{"compound": "BiSbSeTe2", "system": "2D sheet, bilayer, parallel stacking, Te over Se", "method": "PBE+D3", "remark": "doubtful", "ionisation energy [eV]": 4.9}
{"compound": "Cu4Ag2NiCo", "space_group": "P4/mmm, tetragonal", "system": "1:1 superlattice", "method": "r2SCAN", "remark": "not the ground state", "net magnetization [μB per atom]": 0.2}
{"compound": "PdBrCl", "space_group": "P2/c, monoclinic", "system": "2:2 superlattice", "method": "PBE", "remark": "doubtful: it includes the strain energy of another functional's geometry", "E_form [eV per atom]": -0.4}
{"compound": "ScGe2SbS5", "system": "sheet, two layers, parallel, S over S", "method": "rVV10", "binding energy per unit area between the two layers [J/m^2]": 0.242}